Formula; System; Theory; Remark; Result
gas-phase dissociation Mo(C4H6) → Mo + 1,3-C4H6; ligand: butadiene; PBE0-D3(BJ)//ωB97X-D3(BJ); "not checked against measurements; a ground state's spin is unsure"; bond strength (BDE, 0 K) 1.18 eV
pyrite-type nickel diarsenide; r2SCAN structure; DFT (PBEsol); -; "specific Sharvin conductance, (001) plane 0.269 ×10¹⁵ S/m²; specific Sharvin conductance, (110) plane 0.269 ×10¹⁵ S/m²; specific Sharvin conductance, (111) plane 0.269 ×10¹⁵ S/m²"